DFT results

- Cl-covered Si(001)-2×1, reaction PH3(g) + Cl* → PH2* + HCl(g) (exchange with a surface group; the two bonds swap partners) at a surface Si atom, 2.36 nm² cell: ωB97M-V//r²SCAN+rVV10 with a CCSD(T) cluster correction (remark: not checked against measurements; includes a rearrangement after desorption) overall barrier (largest rise from any state to a later one, desorption included) 1.13 eV
- amorphous SiO2 with 4.1 OH per nm², reaction O-H* + SiHMe(OEt)2 → O-SiHMe(OEt)* + EtOH (first ligand exchange), 1.45 nm² cell: r²SCAN+rVV10 (remark: one patch of a glass that a learned potential made) length of the new Si-O bond in the product 1.63 Å
- the transition state for diffusion of O into the Rh(111) surface, the most weakly bound atom of an adsorbed layer of 5.3 O atoms/nm² (3 per cell), with the others left on the surface, between its most stable site on the surface and that up to 2.15 Å deep: rev-vdW-DF2 vibrational frequency of O in the fixed host (lower of two modes across the path) 611 cm⁻¹, vibrational frequency of O in the fixed host (higher of two modes across the path) 682 cm⁻¹
- gaseous ZnMe(OSiH3), name: methyl(siloxo)zinc: ωB97X-D3(BJ) Hirshfeld charge on the Zn atom 0.59 e, Hirshfeld charge on the methyl ligand -0.19 e, Hirshfeld charge on the siloxo ligand -0.40 e
- pair of neutral B and As atoms in vacuum, lowest electronic state found, relative to the separated-atom limit: scalar-relativistic PBE0 (remark: not checked against measurements) interaction energy (0.8 Å apart) 73.82 eV, interaction energy (0.9 Å apart) 46.82 eV, interaction energy (1 Å apart) 29.35 eV, interaction energy (1.1 Å apart) 17.57 eV, interaction energy (1.2 Å apart) 9.614 eV, interaction energy (1.3 Å apart) 4.386 eV
- clean (0001) facet of Ru, H2O adsorbed on a full inhibitor layer of butanethiol (bound by BuSH → C4H9S* + ½ H2; 5.7 per nm²), 10 Pa gas pressure, 1.57 nm² cell: transition-state theory on rev-vdW-DF2//r²SCAN+rVV10 (remark: r2SCAN+rVV10 missed its lab check on layers' densities and losses) log10 of the equilibrium fractional coverage by the intact molecule, ignoring reactions (250 °C) -11.7
- otherwise hydrogen-covered Si$_{0.75}$Ge$_{0.25}$(001)-(2×1) surface, epitaxially strained to the Si lattice parameter (−1.0%), reaction SiHCl3(g) → SiHCl2* + Cl* (dissociative adsorption) at the two atoms of one dimer (bare Ge and bare Ge), 2.36 nm² simulation cell: RPBE//r²SCAN+rVV10 (remark: r2SCAN+rVV10 missed its lab check on barriers; one random arrangement of the alloy) activation barrier (from the adsorbed state) 0.55 eV, transition-state energy (relative to the separated reactants) 0.70 eV, reverse barrier 1.36 eV, overall barrier (largest rise from any state to a later one) 0.70 eV
- cubic boron monophosphide, As atom occupying a B lattice site, neutral, defect concentration 1 × 10²⁰ cm⁻³: r²SCAN + T-matrix and Boltzmann transport (remark: this method missed its lab check; rough, as its electronic state depends on the k-points) mean phonon-defect scattering rate from the force-constant change alone (1.5 THz) 0.22 ns⁻¹, mean phonon-defect scattering rate from the force-constant change alone (2 THz) 0.80 ns⁻¹, mean phonon-defect scattering rate from the force-constant change alone (3 THz) 6.7 ns⁻¹, mean phonon-defect scattering rate from the force-constant change alone (4 THz) 100 ns⁻¹, mean phonon-defect scattering rate from the force-constant change alone (6 THz) 95 ns⁻¹, mean phonon-defect scattering rate from the force-constant change alone (8 THz) 110 ns⁻¹
- BaTaSe$_3$ (P6$_3$/mmc), DFT-r2SCAN optimised crystal structure: LAK + Boltzmann transport with a constant mean free path (remark: the same calculation in r2SCAN missed its lab check; without dispersion, so weakly bound layers or chains may lie too far apart; so anisotropic that a polycrystal's value can lie far from the mean) apparent carrier density from the size of the mean Hall coefficient at 295 K 0.199 ×10²² cm⁻³, Hall mobility at 295 K per nm of mean free path 6.03 cm²/(V s)
- N on O's site in amorphous In-Ga-Zn oxide (In:Ga:Zn = 5:1:6), at an O site originally bonded to Ga at 1.82 Å, In at 2.15 Å, In at 2.16 Å: DD-PBE0 (remark: a learned potential made the glass; not checked against measurements, and a related check on crystals missed; a single hole may be bound too weakly; one site in one model; may include the glass's own relaxation) transition level below conduction band (+1/0) 0.44 eV, transition level below conduction band (0/-1) 0.53 eV, transition level above valence band (+1/0) 2.51 eV, transition level above valence band (0/-1) 2.42 eV
- O-site N in amorphous In-Ga mixed oxide ([In]:[Ga] = 1:2), defect charge state 0, N forming bonds of 1.87 Å with Ga and of 2.07 and 2.14 Å with In: r2SCAN (remark: a learned potential made the glass) Bader charge of that N -1.14 e
- moly disilicide (MoSi$_2$) (I4/mmm), interstitial P: PBEsol + defect scattering theory (remark: not checked against measurements; only the initial slope, as a whole at.% may add far less; may not be converged with the cell's size) residual resistivity in the dilute limit (averaged over directions) 236 μΩ cm per at.%
- the gas-phase reaction BiH2(NEt2) → BiH + HNEt2: PBE0-D3(BJ) (remark: not checked against measurements; the products need a change of spin) activation enthalpy at 298 K (one step) 122.8 kJ/mol, activation entropy at 298 K and 1 bar (one step) -1 J/(mol K)
- amorphous InGaZnO4 (cooled at 270 K/ps), O atom (of a hydroxyl; neighbours Zn at 1.98 Å (which has 4 O), Zn at 1.99 Å (5 O), In at 2.13 Å (5 O); H at 1.030 Å; 1.03 Å from the defect) at interstitial H (charge +1; as a hydroxyl; nearest metals Zn at 2.4 Å, Zn at 2.5 Å, Zn at 2.6 Å, Ga at 2.6 Å and In at 2.6 Å): r2SCAN (remark: not checked against measurements; a learned potential made the glass; without the cell's charged background, about 0.2 eV higher per unit of positive charge; with the core hole its sign may differ) initial-state O 1s binding-energy shift (relative to its element's mean in the defect-free film) 0.46 eV, initial-state O 1s binding-energy shift (relative to the same atom without the defect) 0.91 eV
- NO/CoSi$_2$(111) adsorption system, bare substrate with Si-Co-Si trilayer termination, molecular adsorption, coverage 0.91 nm⁻²: r²SCAN+rVV10 shortest bond from adsorbate N to surface Co 1.93 Å, shortest bond from adsorbate N to surface Si 1.91 Å, shortest bond from adsorbate O to surface Si 1.75 Å, largest change in N-O bond length on adsorption 0.285 Å
- insertion reaction MoCl$_5$ + SiCl$_2$ → Mo(SiCl$_3$)Cl$_4$ in the gas phase: ωB97X-D3(BJ) Hirshfeld charge on the Mo in the product 0.51 e, Hirshfeld charge on the Si in the product 0.23 e
- Ag_Al substitution at the Σ3 (112)[1$\bar{1}$0] STGB in CsCl-type NiAl, number of solute atoms per unit GB area = 1.24 nm⁻²: PBEsol + Landauer transport (remark: the same calculation in r2SCAN missed its lab check on pure metals' clean boundaries; may not be converged) specific resistance added to the clean boundary's 0.027 fΩ m², specific resistance 0.307 fΩ m², mean electron reflection probability 24.4 %, Landauer conductance per area 0.7945 ×10¹⁵ S/m²
- gaseous SiMe2(OEt)2, name: diethoxydimethylsilane: ωB97M-V//ωB97X-D3(BJ) O 2p share of the orbital emptied by vertical ionization 59 %, C 2p share of the orbital emptied by vertical ionization 24 %, H 1s share of the orbital emptied by vertical ionization 12 %, root-mean-square radius of the orbital emptied by vertical ionization 2.0 Å
- Ru on Ta's site in amorphous Ni50Ta50, mean over sites: r2SCAN (remark: not checked against measurements; a learned potential made the glass; only 2 sites gave a value; sites were chosen for an easy hop of the host's atom) binding energy to a neighbouring Ta vacancy (positive if they attract) -0.55 eV, barrier to hop into a neighbouring Ta vacancy 0.71 eV
- gas-phase dissociative electron attachment e⁻ + SiCpMe2 → SiMe2 + Cp⁻: PBE0-D3(BJ)//ωB97X-D3(BJ) (remark: not checked against measurements) thermochemical threshold energy at 0 K 0.43 eV
- clean (110) facet of Mo, bis(acetylacetonato)dioxomolybdenum adsorbed on a full inhibitor layer of butanethiol (bound by BuSH → C4H9S* + ½ H2; 5.9 per nm²), less one molecule per cell,, 10 Pa gas pressure, 1.54 nm² cell: transition-state theory on optB88-vdW//r²SCAN+rVV10 (remark: not checked against measurements; with estimated vibrations) log10 of the equilibrium fractional coverage by the intact molecule, ignoring reactions (250 °C) -6.0
- amorphous In-Ga-Zn oxide (In:Ga:Zn = 1:2:1), O atom (of a hydroxyl; neighbours Zn at 2.03 Å (which has 4 O), In at 2.14 Å (6 O), In at 2.44 Å (6 O); H at 0.973 Å; 0.97 Å from the defect) at interstitial H (charge +1; as a hydroxyl; nearest metals Zn at 2.4 Å, In at 2.6 Å, In at 2.6 Å, Ga at 2.9 Å and Ga at 3.0 Å): r2SCAN (remark: such values missed their lab check; a learned potential made the glass) quadrupole coupling C_Q of ¹⁷O -6.16 MHz, field-gradient asymmetry η 0.76
- a free-standing (112) film of 10 cation layers cut from tetragonal (P42/nmc) HfO2, indexed on a 3.6 × 3.6 × 5.2 Å cell, bare: r²SCAN+rVV10 (remark: not checked against measurements; the film left that phase as it relaxed, and what it became depends on the search) effective coordination number in cation layer 1 (counted from the surface, mean of both faces) 5.3, effective coordination number in cation layer 2 (counted from the surface, mean of both faces) 6.7, effective coordination number in cation layer 3 (counted from the surface, mean of both faces) 6.9, effective coordination number in cation layer 4 (counted from the surface, mean of both faces) 6.8, effective coordination number in cation layer 5 (counted from the surface, mean of both faces) 6.8
- amorphous In-Zn oxide (In:Zn = 1:2), O atom (bonded to 1 In and 3 Zn at 1.97 to 2.07 Å), defect-free, quenched sample 1: LAK on r²SCAN geometries (remark: such values missed their lab check; a learned potential made the glass; the sign means little, as η is near 1) quadrupole coupling C_Q of ¹⁷O 2.42 MHz
- uncovered (111) face of aluminum, Cl atom (bonded to 2 Al of the surface) of the adsorbed product of the step MoCl4* → MoCl3* + Cl* (earlier: MoCl5 dissociates at its bond to Cl), coverage = 0.91/nm2: r²SCAN ΔSCF on r²SCAN+rVV10 geometries (remark: its lab check passed, but had no case like this; the product may have lower forms) core-level Cl 2p3/2 binding energy (from the Fermi level, calibrated to one measured line) 199.18 eV
- amorphous phase of In-Ga-Zn-O with 3:1:1 cation stoichiometry, O atom (bonded to 2 In and 1 Zn; 3.64 Å from the defect) at an O vacancy holding one H (charge +1; as H on metal; the missing O was bonded to 2 In and 1 Zn; nearest metals In at 1.9 Å, In at 2.2 Å, Zn at 3.0 Å, Ga at 3.2 Å and In at 3.7 Å): r2SCAN (remark: not checked against measurements; a learned potential made the glass; includes a lasting rearrangement of the glass; without the cell's charged background, about 0.2 eV higher per unit of positive charge; with the core hole its sign may differ) initial-state O 1s binding-energy shift (relative to its element's mean in the defect-free film) -0.37 eV, initial-state O 1s binding-energy shift (relative to the same atom without the defect) 0.00 eV
- (100)-cut slab of B1-ZnO (Fm-3m) with 8 cationic layers and vacuum on both sides, clean slab: one-shot HSE06 on r²SCAN+rVV10 orbitals and geometries (remark: this method missed its lab check; the k-mesh can miss a band edge) ionisation energy (from the bulk band edge, mean of both faces) 6.33 eV
- wurtzite gallium mononitride (P6$_3$mc), Na atom occupying a Ga lattice site, ground-state configuration in each charge state: r2SCAN (remark: not checked against measurements) relaxation volume (charge 0) 7.9 Å³, slope of the formation energy with tensile biaxial strain in the (001) plane (charge 0) -129 meV/%, slope of the formation energy with tensile strain under uniaxial stress along [100] (charge 0) -43 meV/%
- Ca single atom + 2 V_S (adjacent, both top layer) in free-standing 1H-MoS$_2$ monolayer, saddle-point geometry for through-sheet diffusion: r²SCAN+rVV10 height above the sheet's mid-plane 0.25 Å, Bader charge of Ca 1.25 e, Hirshfeld moment of Ca 0.05 μB, net spin moment 0 μB, shortest Ca-S distance 2.57 Å, shortest Ca-Mo distance 2.68 Å
- gas-phase reaction Al(CH3CH(CH2)CH3)2(EtCp) → Al(CH3CH(CH2)CH3)(EtCp) + CH3CH(CH2)CH3: r²SCAN+rVV10//PBE0-D3(BJ) (remark: not checked against measurements) reaction enthalpy at 298 K 281.8 kJ/mol
- the reaction Ta(N(CH3)2)5(g) + 3 AlH3(N(CH3)3)(g) → Al3Ta(s) + 3 N(CH3)3(g) + 5 CH3NCH2(g) + 7 H2(g): r²SCAN+rVV10//rev-vdW-DF2 (remark: this method missed its lab check, putting depositions too far uphill) electronic reaction energy 6.44 eV, reaction free energy with each gas at 1 bar (200 °C) -1.83 eV, reaction free energy with each gas at 1 bar (300 °C) -3.33 eV, reaction free energy with each gas at 1 bar (400 °C) -4.85 eV
- SiC (F-43m), Al on C's site at the antiphase boundary on (110), after sliding sideways from the ideal structure, charge -1: PBEsol on r²SCAN geometries (remark: not checked against measurements; the reference site may not be converged) segregation energy (on the site nearest the fault plane, negative if bound) -3.534 eV